DFT results

We ran rVV10 on a two-dimensional structure of monoclinic PtMoS₃Se (space group Pm, No. 6) (1L) and found that its mean nearest-neighbour (NN) spacing is 2.423 Å, its thickness t measured between outermost atomic centres is 3.845 Å, its a-axis length is 3.463 Å and its cell length b is 5.806 Å.
We ran PBE on the (110) triclinic CuCoAs₄ surface (space group P1̄, No. 2) (8.7 Å thick layer) and found that its mean nearest-neighbour (NN) spacing is 2.341 Å, its height difference between the highest and lowest nuclei in the film is 6.763 Å and its minimum nearest-neighbour distance is 2.285 Å.
When the (100) tetragonal ordered Ba₀.₅Sr₀.₅ZrO₃ surface (space group I4̄2m, No. 121) (5.8 Å thick layer) is calculated with PBEsol, the mean nearest-neighbour (NN) spacing is 2.101 Å, the height difference between the highest and lowest nuclei in the film is 4.719 Å and the minimum nearest-neighbour distance is 1.916 Å.
When a two-dimensional structure of rhombohedral MoAsI (space group R3m, No. 160) (2-layer) is calculated with PBE+D3(BJ), the mean nearest-neighbour (NN) spacing is 2.632 Å, the thickness t measured between outermost atomic centres is 10.01 Å and the mean interlayer d-spacing is 6.417 Å.
We ran PBE on the (001) surface of Hf3CN2 (space group I4/mmm) (6.9 Å film) and found that its mean nearest-neighbour (NN) spacing is 2.231 Å, its height difference between the highest and lowest nuclei in the film is 4.718 Å and its minimum nearest-neighbour distance is 2.176 Å.
We ran r2SCAN on the (100) tetragonal MoWAl surface (space group I4mm, No. 107) (8.1 Å thick layer) and found that its mean nearest-neighbour (NN) spacing is 2.615 Å, its height difference between the highest and lowest nuclei in the film is 6.560 Å and its minimum nearest-neighbour distance is 2.529 Å.
We ran PBE on the (100) monoclinic Cr₃NbC₄ surface (space group C2/m, No. 12) (4.8 Å thick layer) and found that its mean nearest-neighbour (NN) spacing is 1.891 Å, its height difference between the highest and lowest nuclei in the film is 4.134 Å and its minimum nearest-neighbour distance is 1.770 Å.
We ran r2SCAN+D3(BJ) on a two-dimensional structure of monoclinic SnZrS₂Se₂ (space group Pm, No. 6) (1L) and found that its mean nearest-neighbour (NN) spacing is 2.599 Å, its thickness t measured between outermost atomic centres is 3.207 Å, its a-axis length is 3.732 Å and its cell length b is 6.534 Å.